Simulation summary

DFT (PBEsol) predicts that SrAuO₂ (C2/m) has an energy of formation of -1.58 eV per atom. DFT (PBEsol) gives Sr₄PtAu (P4/mmm) an energy of formation of -0.54 eV per atom. OFR2 gives Zr₂Ti₂GeSi (P4mm) an energy of formation of -0.79 eV per atom. OFR2 gives Co₂TaAl₃ (Cmmm) an energy of formation of -0.26 eV per atom. hybrid DFT (HSE06) gives Pb₂Sn₂Te₂SSe (Cm) an energy of formation of -0.40 eV per atom. hybrid DFT (HSE06) gives LaInTe (P4/nmm) an energy of formation of -1.14 eV per atom. SCAN+rVV10 gives AlBiS₂ (C2/c) (remark: doubtful: it includes the strain energy of another functional's geometry) an energy of formation of -0.91 eV per atom. hybrid DFT (HSE06) gives AlGa₂PBi₂ (I4̄m2) (remark: doubtful: it includes the strain energy of another functional's geometry) an energy of formation of -0.10 eV per atom.